DFT results

crystal, space group, system, method, remark, result
rutile SnO2, -, tantalum at an interstitial site, r²SCAN with HSE06 band edges + a hydrogenic model with r²SCAN's band mass, "a lower state may be missing; spin-orbit coupling matters here, and is left out; less sure for a partly filled d or f shell; the host's gap may be too narrow", (+2/+1) thermodynamic transition level above the valence band edge 2.75 eV; (+2/+1) thermodynamic transition level below the conduction band edge 0.10 eV; (+1/0) thermodynamic transition level above the valence band edge 2.83 eV; (+1/0) thermodynamic transition level below the conduction band edge 0.02 eV
isolated germanium adatom on an unsupported 2H-MoS2 monolayer, -, -, dielectric-dependent range-separated hybrid r²SCAN, such values missed their lab check, (+2/+1) thermodynamic transition level above the valence band edge 0.54 eV; (+2/+1) thermodynamic transition level below the conduction band edge 2.21 eV; charge-state transition energy E(+2/+1) on the absolute vacuum scale -6.12 eV; (+1/0) thermodynamic transition level above the valence band edge 1.38 eV; (+1/0) thermodynamic transition level below the conduction band edge 1.37 eV; charge-state transition energy E(+1/0) on the absolute vacuum scale -5.27 eV
monoclinic HfO2, P21/c, "interstitial Mo, in its lowest form at each charge", hybrid DFT (HSE06), the spin is unsure; not checked against measurements, "(+1/0) thermodynamic transition level above the valence band edge 4.41 eV; pressure dependence of the (+1/0) level above EV, d(ET − EV)/dP -3 meV/GPa; pressure coefficient of EC − ε(+1/0) 4 meV/GPa"
AlN, -, "hydrogen at an interstitial site neighboring an yttrium-on-aluminum substitution, most favourable atomic arrangement for each defect charge", DD-r²SCAN, not checked against measurements, "(+1/-1) thermodynamic transition level above the valence band edge 3.89 eV; pressure dependence of the (+1/-1) level above EV, d(ET − EV)/dP 7 meV/GPa; pressure coefficient of EC − ε(+1/-1) 37 meV/GPa"
alpha-BeO, -, zirconium-on-beryllium substitution, hybrid DFT (HSE06), less sure for a partly filled d or f shell; a charge may not be stable; the host's gap may be too narrow, (0/-1) thermodynamic transition level above the valence band edge 8.13 eV; (0/-1) thermodynamic transition level below the conduction band edge 1.43 eV; (-1/-2) thermodynamic transition level above the valence band edge 8.34 eV; (-1/-2) thermodynamic transition level below the conduction band edge 1.23 eV
aluminum on the boron site in freestanding monolayer h-BN, -, -, r²SCAN+rVV10, such values missed their lab check, (0/-1) thermodynamic transition level above the valence band edge 4.06 eV; charge-state transition energy E(0/-1) on the absolute vacuum scale -1.98 eV
Si2ON2, Cmc21, P on N's site, DD-RSH-CAM, the carriers may be the host's own; a charge may not be stable; the host's gap may be too wide, (+2/+1) thermodynamic transition level above the valence band edge 0.88 eV; (+2/+1) thermodynamic transition level below the conduction band edge 7.23 eV
ZnTe, -, tungsten at an interstitial site, r²SCAN+rVV10 with HSE06 band edges, "a lower state may be missing; spin-orbit coupling matters here, and is left out; less sure for a partly filled d or f shell; a charge may not be stable; an unsure finite-size correction", (+3/+2) thermodynamic transition level above the valence band edge 0.24 eV; (+3/+2) thermodynamic transition level below the conduction band edge 2.08 eV